{"compound": "tetragonal LiLa2CuO2S2", "space_group": "P-4m2", "method": "GGA-PBEsol", "static permittivity": 19.1}
{"compound": "2H-YCuO2", "system": "-0.8% biaxial strain in the (10-10) plane", "method": "LAK", "calculated smallest direct gap [eV]": 3.074}
{"compound": "baddeleyite-type TiO2", "space_group": "P21/c", "system": "+1.5% shear strain between [100] and [010]", "method": "DFT-LDA", "energy relative to the unstrained cell [meV/atom]": 1.004, "shear stress [GPa]": 2.312}
{"compound": "tetragonal BaYF5", "space_group": "P4/mmm", "method": "DFT-LDA", "remark": "doubtful: it includes the strain energy of another functional's geometry", "energy of formation [eV/atom]": -4.32}
{"compound": "monoclinic ordered Sn0.125Ge0.125Si0.75", "space_group": "Pm", "system": "+1.5% shear strain between [100] and [001]", "method": "GGA-PBEsol", "lowest optical phonon at the zone centre (negative if imaginary) [cm⁻¹]": 43.23}
{"compound": "rhombohedral Ni2PtAg3Bi6", "space_group": "R-3", "system": "-1% biaxial strain in the (0001) plane", "method": "OFR2", "density of states within about 0.4 eV of the Fermi level [states/eV per atom]": 0.391}
{"compound": "trigonal ordered In0.5Ga0.5S", "space_group": "P3m1", "method": "PET-OMat-S+D3(BJ) (machine-learned potential)", "energy of formation [eV/atom]": -0.63}
{"compound": "tetragonal TaAu", "space_group": "P4/nmm", "method": "GGA-PBEsol", "remark": "doubtful: the cell is unstable against strain in DFT", "elastic constant C11 [GPa]": 205.8, "elastic constant C12 [GPa]": 278.4, "elastic constant C13 [GPa]": 164.2, "elastic constant C33 [GPa]": 336.6, "elastic constant C44 [GPa]": 87.41}
{"compound": "orthorhombic MoNi5", "space_group": "Cmmm", "method": "HSE06 hybrid DFT", "volume [Å³/atom]": 11.2}
{"compound": "Au2ZrAl", "space_group": "P4/mmm", "system": "on the lattice of Au2AgAl", "method": "GGA-PBEsol", "remark": "doubtful", "density of states within about 0.2 eV of the Fermi level [states/eV per atom]": 0.635, "mean Fermi velocity [10⁵ m/s]": 5.344}
{"compound": "trigonal In5GaP6", "space_group": "P3m1", "method": "GGA-PBEsol", "elastic constant C13 [GPa]": 37.21, "elastic constant C33 [GPa]": 140.0, "elastic constant C44 [GPa]": 27.98, "Poisson's ratio (Hill average)": 0.289, "Vickers hardness (empirical estimate) [GPa]": 5.087, "longitudinal speed of sound in a polycrystal [km/s]": 4.920}
{"compound": "trigonal Rh3P3I5F", "space_group": "P31m", "method": "rVV10", "remark": "doubtful; without LO-TO splitting", "top optical phonon [cm-1]": 411}
{"compound": "tetragonal LaY2AlC", "space_group": "P4/mmm", "method": "SCAN+rVV10", "density of states within about 0.4 eV of the Fermi level [states/eV per atom]": 0.472}
{"compound": "hexagonal Ta4WN5", "space_group": "P-6m2", "method": "vdW-DF-cx", "density of states within about 0.2 eV of the Fermi level [states/eV per atom]": 0.245}
{"compound": "rhombohedral Nb2V3Al", "space_group": "R-3m", "system": "+2.4% biaxial strain in the (11-20) plane", "method": "HSE06 hybrid DFT", "lowest optical phonon at the zone centre (negative if imaginary) [cm⁻¹]": 131.5}
{"compound": "tetragonal MnSn2", "space_group": "I4/mcm", "method": "r²SCAN+SOC", "calculated band gap [eV]": 0.00}